Computed values

## Hf$_2$IrNi$_3$Si$_4$ (P$\bar{4}$m2)
SOGGA results
near-Fermi-level density of states (DOS, window half-width ≈ 0.4 eV): 0.342 states/eV per atom

## Ti$_{12}$Al$_4$C$_7$P (Pm), closely spaced dopants
r2SCAN+D3(BJ)-ATM results
near-Fermi-level density of states (DOS, window half-width ≈ 0.4 eV): 0.338 states/eV per atom
binding energy E$_b$ of the defect pair (negative for attraction): -0.316 eV